DFT results

YC₂ (P6/mmm, #191), at the lattice parameters of YB₂ / r2SCAN / electronic density of states near the Fermi level (within about 0.2 eV): 0.410 states/eV per atom / Fermi-surface average of vF: 7.254 10⁵ m/s
ZrMoC (P31m, #157) / MS1 / electronic density of states near the Fermi level (within about 0.2 eV): 0.592 states/eV per atom
Sc₂GeSe (R-3m, #166), +1.12% shear deformation between [0001] and [1-100] / WC / electronic density of states near the Fermi level (within about 0.2 eV): 0.222 states/eV per atom / Fermi-surface average of vF: 5.169 10⁵ m/s
Ba₂TiSnS₆ (Fm-3m, #225) / LDA / electronic density of states near the Fermi level (within about 0.2 eV): 0.196 states/eV per atom
Zn2GaAl (C2/m), at 12 GPa / PBEsol / electronic density of states near the Fermi level (within about 0.2 eV): 0.280 states/eV per atom / Fermi-surface average of vF: 13.87 10⁵ m/s
CaCuSb (P63/mmc), on the lattice of CaCuAs / r2SCAN+D3(BJ) / electronic density of states near the Fermi level (within about 0.2 eV): 0.193 states/eV per atom
V₆WGe (Pm-3, #200) / GAM / electronic density of states near the Fermi level (within about 0.2 eV): 0.871 states/eV per atom
InSnSb (P3m1) / PBEsol / electronic density of states near the Fermi level (within about 0.2 eV): 0.379 states/eV per atom / Fermi-surface average of vF: 9.689 10⁵ m/s / G_VRH: 23.56 GPa / E_Hill: 59.62 GPa / C11: 76.08 GPa / C12: 16.47 GPa
Zr2WC2 (R3m) / PBEsol / electronic density of states near the Fermi level (within about 0.2 eV): 0.434 states/eV per atom / G_VRH: 111.1 GPa / E_Hill: 285.2 GPa / C11: 373.7 GPa / C12: 115.3 GPa / C13: 149.5 GPa
In₂S₂Te (Immm, #71), at the lattice parameters of Lu₂S₂Te / optB88-vdW / electronic density of states near the Fermi level (within about 0.2 eV): 0.397 states/eV per atom
SrPt2Hg3 (P6/mmm), +2.25% shear strain between [0001] and [11-20] / r2SCAN / electronic density of states near the Fermi level (within about 0.2 eV): 0.381 states/eV per atom / E_strain: 1.237 meV/atom / σ_shear: 0.745 GPa
LaCaSi4 (P-3m1), on the lattice of SrCaSi4 / PBEsol / electronic density of states near the Fermi level (within about 0.2 eV): 0.359 states/eV per atom / direction-averaged Drude plasma frequency: 4.129 eV / basal-plane Drude plasma energy ħω_p: 4.582 eV / free-carrier plasma energy in the c direction: 3.026 eV / product of resistivity and electron mean free path, averaged over directions: 19.20 10⁻¹⁶ Ω m² / ρλ figure of merit for basal-plane transport: 15.82 10⁻¹⁶ Ω m²
Ta₂MoN₃ (R32, #155), +2% strain along the [0001] axis, no transverse cell relaxation / r2SCAN+SOC / electronic density of states near the Fermi level (within about 0.2 eV): 0.382 states/eV per atom / E_strain: 10.01 meV/atom / uniaxial stress (tension positive): 15.02 GPa
CaCu₂AgZn₂ (P-3m1, #164) / r2SCAN / electronic density of states near the Fermi level (within about 0.2 eV): 0.375 states/eV per atom
CaAuMgSi₂ (I-4m2, #119) / r2SCAN / electronic density of states near the Fermi level (within about 0.2 eV): 0.197 states/eV per atom
In4GaAsSb4 (R3m) / optB88-vdW / electronic density of states near the Fermi level (within about 0.2 eV): 0.046 states/eV per atom
BaPt2As (I-42d) / BEEF-vdW (remark: doubtful) / electronic density of states near the Fermi level (within about 0.2 eV): 0.315 states/eV per atom
TiNi2 (Fd-3m) / HSEsol / electronic density of states near the Fermi level (within about 0.2 eV): 0.541 states/eV per atom / G_VRH: 85.17 GPa / E_Hill: 226.2 GPa / C11: 342.2 GPa / C12: 157.8 GPa / C44: 80.76 GPa
NbAu2 (Immm) / LDA / electronic density of states near the Fermi level (within about 0.2 eV): 0.587 states/eV per atom / Fermi-surface average of vF: 3.818 10⁵ m/s
WPdNi₄ (F-43m, #216) / HSE12 / electronic density of states near the Fermi level (within about 0.2 eV): 0.439 states/eV per atom
In₃Al₂NSb₄ (R3m, #160) / LDA / electronic density of states near the Fermi level (within about 0.2 eV): 0.164 states/eV per atom
B2 TiRu (Pm-3m, #221), ε_[111] = -3%, uniaxial / r2SCAN+SOC / electronic density of states near the Fermi level (within about 0.2 eV): 0.226 states/eV per atom / Fermi-surface average of vF: 7.506 10⁵ m/s / E_strain: 10.65 meV/atom / uniaxial stress (tension positive): -8.011 GPa
Ta₄Au (I4/m, #87), under biaxial strain of +2% in the (110) plane / LDA (VWN) / electronic density of states near the Fermi level (within about 0.2 eV): 0.896 states/eV per atom
LuYPd₄Al₂ (P-6m2, #187) / rSCAN / electronic density of states near the Fermi level (within about 0.2 eV): 0.556 states/eV per atom
Ni₅Si (Cmmm, #65) / LDA / electronic density of states near the Fermi level (within about 0.2 eV): 1.206 states/eV per atom / max. atomic spin moment ms: 0.001 μB
MgZr₄InC₂ (P-6m2, #187) / HSEsol / electronic density of states near the Fermi level (within about 0.2 eV): 0.429 states/eV per atom
L12 TaRh₃ / LDA / electronic density of states near the Fermi level (within about 0.2 eV): 0.509 states/eV per atom / Fermi-surface average of vF: 5.526 10⁵ m/s
Ba₃La (Cmmm, #65), at the lattice parameters of Ba₃Sr / r2SCAN+SOC / electronic density of states near the Fermi level (within about 0.2 eV): 1.562 states/eV per atom / Fermi-surface average of vF: 2.147 10⁵ m/s
BaSrCuAg (F-43m, #216) / HISS / electronic density of states near the Fermi level (within about 0.2 eV): 0.726 states/eV per atom / Fermi-surface average of vF: 5.261 10⁵ m/s / G_VRH: 12.77 GPa / E_Hill: 32.45 GPa / C11: 42.42 GPa / C12: 14.18 GPa
Ir₂Si (Fm-3m, #225) / AM05 / electronic density of states near the Fermi level (within about 0.2 eV): 0.824 states/eV per atom / Fermi-surface average of vF: 6.583 10⁵ m/s / G_VRH: 75.86 GPa / E_Hill: 208.8 GPa / Poisson's ratio (Hill): 0.376 / longitudinal acoustic velocity (polycrystalline average): 4.933 km s⁻¹
Pt₂AgAu₅ (I4/mmm, #139), ε_[110] = -3%, uniaxial / LDA / electronic density of states near the Fermi level (within about 0.2 eV): 0.427 states/eV per atom
LuO₂ (P-1, #2), at the lattice parameters of YO₂ / r2SCAN / electronic density of states near the Fermi level (within about 0.2 eV): 0.444 states/eV per atom